When GaTb2Te (Cmcm, no. 63) is calculated with r2SCAN, the enthalpy of formation is -1.2 eV atom⁻¹.